Task: estimate the r2SCAN+rVV10 result for Gd7Pt2Te2 [Imm2].
Answer: K0 66 GPa